Computed values

At the PBEsol level, RbNa2P (space group R-3m) shows a bulk modulus of 14 GPa.

According to PBEsol, TaRhGe (space group F-43m) has a bulk modulus of 202 GPa.

At the PBEsol level, InGaAlP3 (space group P3m1) shows a bulk modulus of 78 GPa.

At the PBEsol level, B5N4Sb (space group I-4) shows a bulk modulus of 245 GPa.

According to HSE06, Ba2Zn2SiPb (space group P-6m2) has a bulk modulus of 39 GPa.

At the PET-OMat-S (machine-learned potential) level, Cd4S2SeTe (space group C2/m) shows a bulk modulus of 58 GPa.

At the CAM-B3LYP+SOC level, LaBiSc2O6 (space group R3) shows a bulk modulus of 111 GPa.

According to PBEsol, LaAuAl (space group P-62m) has a bulk modulus of 82 GPa.

At the PBEsol level, K3La3S3Te2Se (space group Cm) shows a bulk modulus of 34 GPa.

At the rev-vdW-DF2 level, GaBP2 (space group R3m) shows a bulk modulus of 106 GPa.

At the PET-OMat-S (machine-learned potential) level, Al2SSe2 (space group Imm2) shows a bulk modulus of 24 GPa.

At the r2SCAN level, AuInSn (space group F-43m) shows a bulk modulus of 73 GPa.

According to PBEsol, ordered Si2.5Ge1.5C (space group R3m) has a bulk modulus of 95 GPa.

At the rev-vdW-DF2 level, K2GeBr4 (space group C2/m) shows a bulk modulus of 20 GPa.

According to HSE06, ordered ScAl0.5In0.5 (space group Fm-3m) has a bulk modulus of 76 GPa.

According to PBEsol, SrPbC4N4S4 (space group C2) has a bulk modulus of 28 GPa.

According to HSE06+D3(BJ), Sn3S5Se (space group Cm) has a bulk modulus of 42 GPa.

At the LDA level, aluminium vanadate (AlVO4) (space group F-43m) shows a bulk modulus of 101 GPa.

At the PET-OMAD-S (machine-learned potential) level, K4ZnBiSb (space group R3m) shows a bulk modulus of 12 GPa.

At the PBEsol level, CsLiPtF6 (space group P312) shows a bulk modulus of 25 GPa.

At the PBEsol level, YGeBi (space group Cmcm) shows a bulk modulus of 69 GPa.

At the PET-OMat-S (machine-learned potential) level, BaIr2Sb2 (space group I4/mmm) shows a bulk modulus of 59 GPa.

According to PBEsol, MgAu2GeS2Se2 (space group C2) has a bulk modulus of 21 GPa.

At the PBEsol level, LiTaRuSn (space group F-43m) shows a bulk modulus of 175 GPa.